Calculated properties

HSE06 gives Mg2Ag5Cu in Pbam a density of states within about 0.4 eV of the Fermi energy of 0.237 states/eV per atom. r2SCAN predicts that a neutral Pd-site vacancy in Pd-Ag-Sn compound PdAg$_{5}$Sn$_{2}$ in P3m1 (supercell of 32 atoms) has a density of states within about 0.4 eV of the Fermi energy of 0.325 states/eV per atom. LDA gives W$_{2}$Al$_{3}$Ge (tungsten aluminum germanide) in Amm2 a density of states within about 0.4 eV of the Fermi energy of 0.684 states/eV per atom. PBEsol predicts that a neutral Al interstitial in Y-Ir-Ni-Al compound Y$_{3}$IrNi$_{2}$Al$_{3}$ in P31m (supercell of 27 atoms) has a density of states within about 0.4 eV of the Fermi energy of 0.622 states/eV per atom.